Computed values

- nickel indium tin sulfide Ni3InSnS2 in R-3m: GGA-PBEsol volume 16 Å³/atom
- MnRu intermetallic in Imma: r²SCAN energy of formation 0.0 eV/atom
- Ag2SiS3 in P21/c, +2% [010] uniaxial strain: CHGNet 0.3.0 (machine-learned potential) volume 22 Å³/atom
- LaScOS2 in P4/nmm: r²SCAN mean electron mass 0.51 m_e
- gold copper aluminum telluride Au2CuAlTe4 in Aem2: PET-OMat-S (machine-learned potential) bulk modulus 52 GPa
- SiGe in I-4m2: r²SCAN volume 17 Å³/atom
- Sr2Zn2SiGe in P-6m2: PET-OMat-S (machine-learned potential) energy of formation -0.5 eV/atom
- CuH in Fm-3m: GGA-PBEsol density 7.645 g/cm³, mean distance to the nearest neighbour 1.914 Å, lattice constant a 3.828 Å, mean distance from the Cu site to its 6 nearest neighbours 1.914 Å; vs lab value: CuH (wurtzite, P63mc): density = 6.39 g/cm³
- Sr2AgBi in P4/mmm, started as P4/mmm (form 2): HSE12s density of states within about 0.2 eV of the Fermi level 0.241 states/eV per atom, mean Fermi velocity 6.397 10⁵ m/s
- TaTi2S2Se4 in Cm: r²SCAN+D3(BJ) density 5.745 g/cm³, mean distance to the nearest neighbour 2.484 Å, lattice constant a 6.024 Å, lattice constant b 10.43 Å, lattice constant c 6.042 Å, β of the conventional cell 90.16 °
- SrPbW2S8 in I-4: evGW0@r²SCAN calculated band gap 2.2 eV
- TaNb2Mn3 in I4/mmm, I4/mmm order with 67% unlike pairs: r²SCAN energy of formation 0.0 eV/atom